Simulation summary

trigonal Ba<sub>3</sub>MgPt<sub>2</sub>O<sub>9</sub> (space group P-3m1) by DFT (r2SCAN) => spin wave stiffness 529 meV Å², exchange stiffness 2.1 pJ/m